Calculated properties

Within PBEsol+SOC, a BaCrF₈Sr₂(110) slab in P1̄, triclinic (3.5 Å thick) is found to have an ionization potential of 4.70 eV.
Within rMS-RPBEl, a neutral Al-on-Ga antisite in a sheet of GaAlSe3 (60-atom cell) is found to have an ionization potential of 6.15 eV.
A (110)-oriented slab of Cs₂F₆RbSc (roughly 13 angstroms thick, using the ordered phase's crystallographic axes, outermost fluorine atoms replaced by chlorine) was studied in DFT (PBEsol), where its ionization potential equals 5.83 eV.
A 2D form of BrIS₂Zr in P1̄, triclinic (number of layers: 2) was studied in r²SCAN+D3(BJ), where its ionization potential equals 6.27 eV.
Within DFT (PBEsol), an IrNaS₂(112̄0) slab in P3̄m1, trigonal (7.3 Å thick) is found to have an ionization potential of 4.50 eV.
a H₂HfTe(112̄0) slab in R3m, rhombohedral (10.6 Å thick) was studied in DFT-LDA, where its ionization potential equals 5.00 eV.
a Ba₂Bi₂Mg(100) slab in Cmc2₁, orthorhombic (5.0 Å thick) was studied in DFT (PBEsol), where its ionization potential equals 2.79 eV.
The (11-20) surface of RaCoO6At in P312 (10.4 Å film) was studied in r2SCAN meta-GGA, where its ionization potential equals 5.59 eV.
Within HSE12, a magnesium indium selenide(101) slab in I4̄2m, tetragonal (10.3 Å thick) is found to have an ionization potential of 6.74 eV.
A 2D form of SSeSi in P2₁/c, monoclinic (number of layers: 2) was studied in rVV10, where its ionization potential equals 6.19 eV.
a Mg₂Pb₂S₅Sn(112̄0) slab in R3̄m, rhombohedral (5.9 Å thick) was studied in r2SCAN meta-GGA, where its ionization potential equals 4.30 eV.
A sheet of GeAs2 was studied in HISS, where its ionization potential equals 5.88 eV.